| crystal | space group | case | theory | remark | result |
|---|---|---|---|---|---|
| HgMgS2 | P3m1 | -1% uniaxial strain along [0001] | DFT-PBE | - | V/N 25 Å^3/atom |
| NbMoCo2Si2 | Pmn21 | - | MACE-MPA-0 (machine-learned potential) | without LO-TO splitting | highest phonon wavenumber at q = 0 (without LO–TO splitting) 403 cm^-1 |
| rhombohedral WCu | No. 166 | -0.75% biaxial strain in the (0001) plane | DFT-PBEsol | - | strain perpendicular to the (0001) plane 0.398 % |
| tetragonal ordered K0.4Na0.6Br | No. 139 | - | DFT-PBEsol | - | bulk modulus 18 GPa |
| trigonal Pb2Si4C3Ge3 | No. 156 | - | rev-vdW-DF2 | - | DOS near EF (about ±0.4 eV) 0.255 states/eV per atom |
| cubic Mo6PtAl | No. 200 | - | LAK | - | DOS near EF (about ±0.2 eV) 0.485 states/eV per atom |
| tetragonal TiV2N3 | No. 139 | - | DFT-PBEsol | without LO-TO splitting | highest phonon wavenumber at q = 0 (without LO–TO splitting) 632 cm^-1 |
| cubic K2Fe21C6 | No. 225 | - | DFT-PBE | - | cell parameter a 10.74 Å |